DFT results

r2SCAN+SOC predicts that GeSi8C (space group R3m, rhombohedral) (biaxially strained by +1.5% in the (10-10) plane) has a volume of 18.8 Å3/atom.